DFT results

Formula, Symmetry, Theory, Result
YMg11Al, C2/m, r2SCAN, mean atomic volume 22.8 Å^3/atom
CsPaGeO5, C2/c, r2SCAN, ΔE_f -2.73 eV atom⁻¹
C7H7ClCuNO2, P21/c, r2SCAN+rVV10, mean atomic volume 9.9 Å^3/atom
RhPt3, #221, r2SCAN, saturation magnetic polarisation J_s 0.40 T; spin polarization at E_F -3 %
Ag5Hg4P8Cl5, C2/m, HSE06, calculated band-gap energy 1.96 eV
FeAl3Si2, #108, r2SCAN, average Bader volume per Fe atom 22.0 Å³; average Bader volume per Al atom 8.2 Å³; average Bader volume per Si atom 19.5 Å³
MnSb4Se7, #12, r2SCAN+rVV10, convex hull distance ΔE_hull 14 meV/atom; cohesive energy per atom 3.18 eV atom⁻¹; mass density 5.71 g cm⁻³; heat of formation with spin-orbit effects included -0.375 eV atom⁻¹
Y6AuSe3S2, #12, r2SCAN, average Bader volume per Y atom 15.7 Å³; average Bader volume per Au atom 36.4 Å³; average Bader volume per Se atom 31.8 Å³; average Bader volume per S atom 28.0 Å³